DFT results

hydroxylated α-cristobalite SiO2(101) (single silanols, 4.9 OH/nm²), S atom (in HMnS; bonded to H and Mn; accepting an H bond from O) of the adsorbed product of the step O-Mn(EtCp)* + H2S → O-Mn(SH)* + EtCpH (earlier: Mn(EtCp)2 binds at O-H and loses EtCp as EtCpH), adsorbate coverage of 0.61 per nm²
functional: PBEsol ΔSCF on r2SCAN+rVV10 geometries
remark: its lab check passed, but had no case like this; the product may have lower forms
S 2p3/2 binding energy (referenced to the vacuum level of the adsorbate-free surface, calibrated to one measured line): 167.45 eV

amorphous Al2O3 on amorphous InGaZnO4, added S atom (bonded to 1 O at 1.67 Å, 1 Ga at 2.28 Å and 1 In at 2.57 Å; 1.6 Å into the amorphous InGaZnO4 from the interface) at an O vacancy with added S (charge +2; 1.6 Å into the amorphous InGaZnO4 from the interface) in a stack
functional: HSE06 ΔSCF
remark: atoms' shifts narrowly missed their lab check; one small model of the interface
S 2p3/2 core-level binding energy referenced to the a-InGaZnO4 VBM (calibrated against one experimental line): 161.62 eV

non-crystalline HfO2 carrying 6.7 OH per nm² of surface, S atom (in a molecule with no bond to the surface; bonded to 3 O and C) of intact adsorbed MeSO3H, adsorbate coverage of 0.84 per nm²
functional: HSE06 ΔSCF on r2SCAN+rVV10 geometries
remark: its lab check passed, but had no case like this; one small patch, and a learned potential made the glass; at best metastable, as a reacted form is lower
S 2p3/2 binding energy (referenced to the vacuum level of the adsorbate-free surface, calibrated to one measured line): 173.50 eV